| Formula | Symmetry | System | Functional | Result |
|---|---|---|---|---|
| Sc2AgCd | #51 | - | DFT (PBEsol) | N(E) within ~0.4 eV of EF 1.006 states/eV per atom |
| Zr5AlPb2 | #15 | - | v2-sregTM | N(E) within ~0.4 eV of EF 0.951 states/eV per atom |
| C54 TiSi2 | Fddd | K substituting for Ti, 6.25% K | DFT (r2SCAN) | N(E) within ~0.4 eV of EF 0.363 states/eV per atom |
| TiIrCuAl6 | P4mm | neutral Ti-on-Ir antisite, 36-atom cell | DFT (r2SCAN) | N(E) within ~0.4 eV of EF 0.436 states/eV per atom |
| Ti2As | #62 | Ga dopant on an As site (GaAs), 1 out of 8 | hybrid DFT (HSE06) | N(E) within ~0.4 eV of EF 0.632 states/eV per atom |
| 1T-VS2 | P-3m1 | Cl substituting for S, 1 in 18 | HSE06+D3(BJ) | N(E) within ~0.4 eV of EF 0.118 states/eV per atom; spin polarization P close to the Fermi level 89.47 %; total spin moment ms of the cell 10 Bohr magnetons; maximum local spin moment 1.428 Bohr magnetons |
| Y8ON3 | #21 | - | optPBE-vdW | N(E) within ~0.4 eV of EF 0.816 states/eV per atom |
| MnAu5Zn2 | #55 | - | DFT (r2SCAN) | N(E) within ~0.4 eV of EF 0.328 states/eV per atom; spin polarization P close to the Fermi level -14.36 %; maximum local spin moment 4.244 Bohr magnetons |
| BaRhIrSn2 | P4/nmm | - | hybrid DFT (HSE06) | N(E) within ~0.4 eV of EF 0.525 states/eV per atom |
| Mg2Co2Ge | #127 | In dopant on a Ge site (InGe), In doping level: 25% | DFT-LDA | N(E) within ~0.4 eV of EF 0.647 states/eV per atom; total spin moment ms of the cell 0.005 Bohr magnetons; maximum local spin moment 0.001 Bohr magnetons |
| Ba3Ru2BiO9 | #164 | neutral Ru vacancy defect (VRu), calculated in a cell of 30 atoms | DFT (r2SCAN) | N(E) within ~0.4 eV of EF 0.559 states/eV per atom |
| RuCo2PtAl4 | #65 | neutral Pt-on-Ru antisite (PtRu), calculated in a cell of 32 atoms | r²SCAN+rVV10 | N(E) within ~0.4 eV of EF 0.234 states/eV per atom; spin polarization P close to the Fermi level 42.80 %; total spin moment ms of the cell 3.974 Bohr magnetons; maximum local spin moment 0.959 Bohr magnetons |